Calculated properties

According to HSE06 on r2SCAN geometries, an O atom (bonded to 2 Ga and 1 Zn; 2.46 Å from the defect) at interstitial H (charge -1; as H on metal; nearest metals Zn at 1.6 Å, Ga at 1.9 Å, Zn at 2.7 Å, Zn at 3.0 Å and Zn at 3.6 Å) in amorphous InGaZnO4 (remark: such values missed their lab check; a learned potential made the glass; usually not the lowest form at this charge) has a NQCC C_Q for ¹⁷O of 3.48 MHz.
At the HSE06 on r2SCAN geometries level, an O atom (bonded to 1 In, 1 Ga and 1 Zn; 3.77 Å from the defect) at interstitial H (charge +1; as a hydroxyl; nearest metals Zn at 2.4 Å, In at 2.5 Å, Ga at 2.5 Å, Ga at 2.5 Å and Zn at 2.6 Å) in amorphous indium gallium zinc oxide with an atomic ratio of In:Ga:Zn = 2:1:2 (remark: such values missed their lab check; a learned potential made the glass) shows a NQCC C_Q for ¹⁷O of 4.79 MHz.
At the HSE06 on r2SCAN geometries level, an O atom (bonded to 3 In and 1 Zn; 3.44 Å from the defect) at an O vacancy (charge 0; the missing O was bonded to 3 In; nearest metals In at 1.5 Å, In at 1.9 Å, In at 2.9 Å, In at 3.5 Å and In at 3.7 Å) in amorphous indium gallium zinc oxide with an atomic ratio of In:Ga:Zn = 4:1:1 (remark: such values missed their lab check; a learned potential made the glass; the structure isn't a minimum in HSE06) shows a NQCC C_Q for ¹⁷O of 1.74 MHz.
According to HSE06 on r2SCAN geometries, an O atom (bonded to 2 In, 1 Ga and 1 Zn; 2.51 Å from the defect) at an O vacancy (charge 0; the missing O was bonded to 2 Ga and 1 Zn; nearest metals Ga at 1.4 Å, Ga at 1.5 Å, Zn at 2.1 Å, Ga at 2.8 Å and Ga at 3.7 Å) in amorphous In-Ga-Zn oxide (In:Ga:Zn = 2:1:1) (remark: such values missed their lab check; a learned potential made the glass) has a NQCC C_Q for ¹⁷O of 4.23 MHz.
According to HSE06 on r2SCAN geometries, an O atom (bonded to 4 Zn; 2.55 Å from the defect) at interstitial H (charge -1; as H on metal; nearest metals Zn at 1.7 Å, Zn at 1.7 Å, Zn at 2.6 Å, Zn at 2.6 Å and Zn at 2.7 Å) in a-InZnO (In:Zn = 1:3) (remark: such values missed their lab check; a learned potential made the glass; usually not the lowest form at this charge) has a NQCC C_Q for ¹⁷O of -1.34 MHz.
According to HSE06 on r2SCAN geometries, an O atom (bonded to 2 In and 1 Ga at 1.79 to 2.07 Å) in amorphous indium gallium zinc oxide with an atomic ratio of In:Ga:Zn = 2:2:1 (non-defective cell, melt-quench realization 1) (remark: such values missed their lab check; a learned potential made the glass) has a NQCC C_Q for ¹⁷O of 5.74 MHz.
At the LAK on r2SCAN geometries level, an O atom (neighbours Zn at 1.83 Å (which has 3 O), Ga at 1.85 Å (4 O), Zn at 1.95 Å (5 O); 3.45 Å from the defect) at an O vacancy holding one H (charge -1; as H on metal; the missing O was bonded to 1 Ga and 2 Zn; nearest metals Ga at 1.8 Å, Zn at 2.0 Å, Zn at 2.6 Å, Zn at 3.2 Å and Zn at 3.7 Å) in amorphous In-Ga-Zn oxide (In:Ga:Zn = 1:1:2) (remark: such values missed their lab check; a learned potential made the glass; it may ionize in a larger cell; metals trap two of the electrons, and in HSE06 such forms are almost never as stable as charge +1; includes a lasting rearrangement of the glass) shows a NQCC C_Q for ¹⁷O of 4.29 MHz and a quadrupolar asymmetry of 0.50.
According to HSE06 on r2SCAN geometries, an O atom (bonded to 3 Ga at 1.87 to 1.88 Å) in amorphous indium gallium zinc oxide with an atomic ratio of In:Ga:Zn = 1:3:2 (non-defective cell, melt-quench realization 4) (remark: such values missed their lab check; a learned potential made the glass) has a NQCC C_Q for ¹⁷O of 6.14 MHz.
At the r2SCAN with semicore states level, an O atom (bonded to 3 Ga at 1.84 to 1.98 Å) in Ga2O3 in the amorphous state (non-defective cell, melt-quench realization 4) (remark: such values missed their lab check; a learned potential made the glass) shows a NQCC C_Q for ¹⁷O of 6.61 MHz.
At the LAK on r2SCAN geometries level, an O atom (bonded to 3 Ga; 2.74 Å from the defect) at an O vacancy (charge 0; the missing O was bonded to 1 In and 2 Ga; nearest metals Ga at 1.6 Å, In at 1.6 Å, Ga at 2.7 Å, Ga at 3.0 Å and In at 3.2 Å) in a-InGaO (In:Ga = 1:1) (remark: such values missed their lab check; a learned potential made the glass) shows a NQCC C_Q for ¹⁷O of 5.72 MHz.
According to LAK on r2SCAN geometries, an O atom (bonded to 3 In; to 3 In and 1 Zn without the defect; 2.70 Å from the defect) at an O vacancy (charge +2; the missing O was bonded to 2 In and 1 Zn; nearest metals Zn at 2.0 Å, In at 2.4 Å, In at 2.6 Å, In at 3.1 Å and Zn at 3.1 Å) in amorphous In-Ga-Zn oxide (In:Ga:Zn = 4:2:3) (remark: such values missed their lab check; a learned potential made the glass) has a NQCC C_Q for ¹⁷O of 3.35 MHz.
At the HSE06 on r2SCAN geometries level, an O atom (bonded to 3 In and 1 Ga at 1.95 to 2.51 Å) in amorphous In-Ga oxide (In:Ga = 3:1) (defect-free, quenched sample 4) (remark: such values missed their lab check; a learned potential made the glass) shows a NQCC C_Q for ¹⁷O of 3.94 MHz.
According to LAK on r2SCAN geometries, an O atom (bonded to 2 In and 2 Zn; 3.02 Å from the defect) at interstitial H (charge -1; as a hydroxyl; nearest metals Zn at 2.4 Å, Zn at 2.4 Å, Ga at 3.1 Å, In at 3.4 Å and Ga at 3.4 Å) in amorphous In-Ga-Zn oxide (In:Ga:Zn = 1:1:4) (remark: such values missed their lab check; a learned potential made the glass; metals trap two of the electrons, and in HSE06 such forms are almost never as stable as charge +1) has a NQCC C_Q for ¹⁷O of -2.86 MHz.
At the HSE06 on r2SCAN geometries level, an O atom (bonded to 3 In and 1 Zn; 2.68 Å from the defect) at an O vacancy holding one H (charge +1; as H on metal; the missing O was bonded to 2 In and 2 Zn; nearest metals Zn at 1.8 Å, In at 2.1 Å, In at 2.5 Å, Zn at 2.6 Å and In at 3.1 Å) in amorphous indium gallium zinc oxide with an atomic ratio of In:Ga:Zn = 3:1:2 (remark: such values missed their lab check; a learned potential made the glass) shows a NQCC C_Q for ¹⁷O of -2.64 MHz.